DFT results

At the r2SCAN+rVV10 level, monoclinic BiGaS3 (space group #6) shows an incompressibility of 34 GPa.

According to r2SCAN, monoclinic FrScTe2 (space group #15) has an enthalpy of formation of -1.4 eV per atom.